DFT results

Formula  Space group  Method  Static dielectric constant
BaYbSi4N7  No. 186  r²SCAN and HSE06  12.0
Ba2Cu2US5  No. 12  r²SCAN and HSE06  13.4